Computed values

SevenNet-0 (machine-learned potential) run on RbK2H2F [I4/mmm], (001) surface, 8.4 Å film finished: surface energy = 0.14 J/m2
SOGGA run on CdUO4(010) surface [#65], 3.5 Å thick film (remark: doubtful: it includes the strain energy of another functional's geometry) finished: surface energy = 0.35 J/m2
DFT-HSE06 run on RhLa3Se2(100) surface [#139], 8.5 Å thick film (remark: doubtful: it includes the strain energy of another functional's geometry) finished: surface energy = 0.88 J/m2
DFT-PBEsol run on Ga2YLa(110) surface [#123], 10.2 Å thick film finished: surface energy = 1.05 J/m2
HISS run on Ti3MoCo2 [P4/mmm], (101) surface, 5.7 Å film (remark: doubtful: it includes the strain energy of another functional's geometry) finished: surface energy = 2.88 J/m2
BLYP run on Pd2GeSi(100) surface [#4], 9.8 Å thick film (remark: doubtful: it includes the strain energy of another functional's geometry) finished: surface energy = 0.12 J/m2
DFT-PBEsol run on PbSnSe2 [R-3m], (11-20) surface, 6.4 Å film finished: surface energy = 0.54 J/m2
DFT-r2SCAN run on CuGe(11-20) surface [#194], 11.3 Å thick film finished: surface energy = 1.06 J/m2
DFT-r2SCAN run on Bi2ScCa(11-20) surface [#166], 12.7 Å thick film finished: surface energy = 0.62 J/m2
DFT-PBEsol run on In5P3As2(100) surface [#5], 4.7 Å thick film finished: surface energy = 0.89 J/m2
r2SCAN+rVV10 run on MoHfO4(100) surface [#65], 6.7 Å thick film (remark: doubtful: it includes the strain energy of another functional's geometry) finished: surface energy = 1.26 J/m2
WC run on CuAu2(001) surface [#62], 8.3 Å thick film finished: surface energy = 1.65 J/m2